First-principles data

Calculations on H2O2 adsorbate on non-crystalline SiO2 with an areal density of 4.1 Si-CH3 groups per nm² (coverage 0.69 × 10¹⁴ cm⁻², molecular state) with r2SCAN+rVV10 (remark: one small patch, and a learned potential made the glass; at best metastable, as a reacted form is lower in r2SCAN+rVV10) yield a shortest hydrogen-to-acceptor distance, O-H···O, with the H from the adsorbate of 1.80 Å, a largest change in O-H bond length on adsorption of 0.008 Å and a largest-magnitude change in O-O bond length on adsorption (signed) of -0.001 Å.